In6P4SbAs (space group Cm), +1.5% biaxial strain in the (010) plane
functional: SevenNet-0 (machine-learned potential)
volume: 29.0 Å³ per atom

Na2CuAsS4 (space group I-42m)
functional: HSE06 hybrid DFT
volume: 23.1 Å³ per atom

potassium tantalum niobium oxide (K3Ta2NbO9) (space group P-3m1)
functional: MACE-MPA-0 (machine-learned potential)
remark: without LO-TO splitting
highest zone-center phonon frequency: 857 cm⁻¹

KHf2N3 (space group P-3m1)
functional: PET-OMAD-S (machine-learned potential)
bulk modulus: 141 GPa

Li6PN (space group P-6m2), 1 + 1 superlattice
functional: PBEsol+D3(BJ)
formation energy: -0.53 eV per atom

In5GaP5Bi (space group Pmm2)
functional: PET-MAD-S 1.6 (machine-learned potential)
formation energy: -0.30 eV per atom

barium lanthanum ruthenium oxide (Ba2LaRuO6) (space group P-1), under biaxial strain of +1% in the (100) plane, other dimensions fixed
functional: HSE06 hybrid DFT
remark: not the ground state; without LO-TO splitting
highest zone-center phonon frequency: 741 cm⁻¹

GaBP2 (space group P3m1)
functional: DFT (PBEsol)
remark: without LO-TO splitting
highest zone-center phonon frequency: 727 cm⁻¹

copper zinc telluride (CuZn3Te4) (space group P-43m), under biaxial strain of +2% in the (110) plane, other dimensions fixed
functional: r2SCAN meta-GGA
lowest optical phonon at the zone centre (negative if imaginary): 61.04 cm⁻¹

zincblende GaN, +3% shear deformation between [110] and [001]
functional: r2SCAN meta-GGA
mean distance to the nearest neighbour: 1.937 Å
shortest distance from Ga to its first shell of neighbours: 1.937 Å
longest distance from Ga to its first shell of neighbours: 1.960 Å

yttrium cobalt boride (YCo2B2) (space group Fddd)
functional: r2SCAN meta-GGA
electron-phonon coupling constant λ: 0.399
electrons' mean free path at 300 K: 4.767 nm

Pt3S2Se4 (space group Cm)
functional: DFT-LDA
theoretical band gap: 0.00 eV

Al3AsSb2 (space group P-4m2), keeping the Ga3AsSb2 lattice
functional: r²SCANh
theoretical band gap: 1.59 eV

intermetallic Hf2Al (space group P-62m), keeping the Ti2Al lattice
functional: r2SCAN meta-GGA
density of states within about 0.2 eV of the Fermi level: 0.611 states/eV per atom

Sr3CaO4 (space group Pm-3m), +0.5% uniaxial strain along [001]
functional: mBEEF
volume: 16.8 Å³ per atom

HfSi2GeO8 (space group Cmmm)
functional: HSE06+BSE
refractive index at 589 nm with excitons: 1.957